HSE06 hybrid DFT gives Sr3In2O6 (space group I4/mmm) (+1.5% biaxial strain in the (001) plane) a computed bandgap of 2.09 eV.
r2SCAN meta-GGA gives PbCd2STe2 (space group Imm2) (ε_biax = +1.5% in the (001) plane) a computed bandgap of 1.30 eV.
RS-DDH gives C10H5ClO3 (space group P-1) a computed bandgap of 5.32 eV.
OFR2 predicts that InSbSSe2 (space group P3m1) (+1% axial strain in the [11-20] direction) has a computed bandgap of 0.48 eV.
DFT (PBEsol) predicts that Pu2O2S (space group P-3m1) (remark: doubtful) has a computed bandgap of 0.00 eV.
WC predicts that α-PbO2-type MgH2 has a computed bandgap of 3.46 eV.
DFT-LDA predicts that ordered Ta0.5Nb0.5C (space group P-3m1) (under an applied pressure of 12 GPa) has a computed bandgap of 0.00 eV.
HSE06 hybrid DFT gives Co8Ga (space group I4/mmm) a computed bandgap of 0.00 eV.
HSE06 hybrid DFT gives CaNi2GeSi (space group P4/nmm) (on the lattice of CaPt2GeSi) a computed bandgap of 0.00 eV.
r2SCAN meta-GGA predicts that Gd2Mn2O7 (space group C2/m) (in the Gd2Ti2O7 lattice) has a computed bandgap of 0.00 eV.
When FeB (Pnma) is measured, the band gap is 0 eV (a metal, no gap). HSE06 hybrid DFT predicts that FeB (space group Pnma) (spins up-down-up-down) has a computed bandgap of 0.00 eV.
Experimentally, unstrained NiO (phase not stated) has a band gap of 3.7 eV (from high-temperature measurements, conductivity and photoconductivity). rev-vdW-DF2 predicts that NiO (space group I4/m) (in the SnO lattice) has a computed bandgap of 0.00 eV.
Measurements on unstrained MoGe2 (phase not stated) find a band gap of 0 eV (metallic, no gap). HSE06 hybrid DFT gives beta-MoGe2 (ε_biax = -2.4% in the (100) plane) a computed bandgap of 0.00 eV.
HISS gives Sr2LiAuIn4 (space group Amm2) a computed bandgap of 0.00 eV.
SCAN gives stannite Ag2ZnSiSe4 (ε_biax = -1% in the (001) plane) a computed bandgap of 0.75 eV.
rev-vdW-DF2 gives CO2 (space group Pnma) (under an applied pressure of 1 GPa) a computed bandgap of 6.50 eV.
r²SCAN+rVV10 gives Co2CuSn4 (space group C2/m) a computed bandgap of 0.00 eV.
HSE06 hybrid DFT predicts that AgSn2InTe4 (space group P2/m) (ε_biax = +3% in the (100) plane) has a computed bandgap of 0.00 eV.
HISS predicts that Hf4Co3Au (space group Pm) (remark: doubtful: it relaxed to a cell whose proportions differ from the given one's by over 8%) has a computed bandgap of 0.00 eV.
r²SCAN0 predicts that SiH4 (space group C2/c) has a computed bandgap of 8.59 eV.
optB86b-vdW gives Cu2Ag7 (space group P-31m) (at 12 GPa) a computed bandgap of 0.00 eV.
rev-vdW-DF2 gives In4Ga2Se5S (space group P3m1) (-1.2% axial strain in the [1-100] direction) a computed bandgap of 0.30 eV.
HSE06+D3 predicts that C4Br4S3 (space group P-1) (+1.5% biaxial strain in the (010) plane) has a computed bandgap of 2.73 eV.
In experiments on HgCl2 (Pnma), the band gap is 4.4 eV. B3LYP gives HgCl2 (space group Pnma) a computed bandgap of 4.57 eV.